[r2SCAN meta-GGA] triclinic PtAu2In4 [P-1]: interband ε_2 at 0.5 eV = 73, interband ε_2 at 0.75 eV = 47, interband ε_2 at 1 eV = 36, interband ε_2 at 1.25 eV = 30, interband ε_2 at 1.5 eV = 25, interband ε_2 at 2 eV = 20
[r2SCAN meta-GGA] Th7Co3 [P63mc]: interband ε_2 at 0.5 eV = 176, interband ε_2 at 0.75 eV = 112, interband ε_2 at 1 eV = 77, interband ε_2 at 1.25 eV = 58, interband ε_2 at 1.5 eV = 46, interband ε_2 at 2 eV = 28
[r2SCAN meta-GGA] tetragonal Ca2AgAu4Al3 [P-4m2]: interband ε_2 at 3 eV = 4.2, interband ε_2 at 5 eV = 5.3
[r2SCAN meta-GGA] tetragonal Mg8Ag [I4/mmm]: interband ε_2 at 0.5 eV = 48, interband ε_2 at 0.75 eV = 67, interband ε_2 at 1 eV = 62, interband ε_2 at 1.25 eV = 41, interband ε_2 at 1.5 eV = 33, interband ε_2 at 2 eV = 10
[r2SCAN meta-GGA] hexagonal ScMg3 [P63/mmc]: interband ε_2 at 0.5 eV = 67, interband ε_2 at 0.75 eV = 50, interband ε_2 at 1 eV = 31, interband ε_2 at 1.25 eV = 26, interband ε_2 at 1.5 eV = 26, interband ε_2 at 2 eV = 14
[r2SCAN meta-GGA] cubic LiPtIn2 [Fm-3m]: interband ε_2 at 3 eV = 15, interband ε_2 at 5 eV = 6.8
[r2SCAN meta-GGA] tetragonal Y5CSe4 [I4/m]: interband ε_2 at 0.5 eV = 14, interband ε_2 at 0.75 eV = 6.0, interband ε_2 at 1 eV = 4.3, interband ε_2 at 1.25 eV = 3.3, interband ε_2 at 1.5 eV = 2.8, interband ε_2 at 2 eV = 2.2
[r2SCAN meta-GGA] orthorhombic HfZrPd2 [Amm2]: interband ε_2 at 3 eV = 10, interband ε_2 at 5 eV = 9.7